When Bi2InGaO6 (P-6m2) (at 6 GPa) is calculated with PET-MAD-S 1.6 (machine-learned potential), the volume per atom is 13.8 Å^3/atom.
When SnO2 (No. 194) is calculated with r²SCAN, the calculated bandgap is 2.40 eV. As measured, SnO2 (P42/mnm) has a band gap of 3.5 eV (approximate).
When FeB-type MnB is calculated with LDA, the magnetic moment per atom is 0.91 μ_B/atom. As measured, MnB (Pnma) has a saturation moment per atom of 0.96 μB (extrapolated to 0 K).
We ran PBE on Sc7AlN8 (C2/m) (+2.4% uniaxial strain along [100]) (remark: doubtful: the gap is so narrow that the bands may be crossed or inverted) and found that its calculated bandgap is 0.10 eV.
We ran PBEsol on CHf2O6 (No. 5) and found that its ρ_calc is 6.496 g/cm^3, its average nearest-neighbor distance ⟨dNN⟩ is 1.620 angstrom, its length of lattice vector a is 8.729 angstrom, its length of lattice vector b is 5.888 angstrom, its c is 4.789 angstrom and its β (conventional cell) is 105.0 °.
When GeSb2Te4 (No. 119) is calculated with PBEsol, the volume per atom is 30.7 Å^3/atom.
When an isolated sheet of ScSb3Se2Te4 (+1.2% uniaxial strain in its plane, at right angles to a shortest lattice vector) is calculated with PBE, the ΔE vs. the undeformed cell is 0.588 meV/atom and the uniaxial membrane stress (negative in compression) is 0.524 N/m.
When ordered HgS0.5Se0.5 (No. 8) is calculated with Stillinger-Weber (force field), the bulk modulus B0 is 59 GPa.
When InGaAl6N8 (No. 6) is calculated with r²SCAN, the calculated minimum direct energy gap is 2.996 eV.
When CdBe3SSe3 (No. 160) is calculated with PET-OMAD-S (machine-learned potential), the bulk modulus B0 is 72 GPa.
When CeHf3Si4 (Pm) (+1% uniaxial strain along [100]) is calculated with WC (remark: doubtful), the density of states N(E) averaged over approximately EF ± 0.2 eV is 0.676 states/eV per atom.
When KO3Br (No. 160) (+1.5% shear strain between [0001] and [11-20]) is calculated with rVV10, the calculated minimum direct energy gap is 3.544 eV.